crystal & symmetry & method & remark & density of states within about 0.2 eV of the Fermi level [states/eV per atom] \\
\hline
HFeS2 & Cmcm & PBE & doubtful & 0.818 \\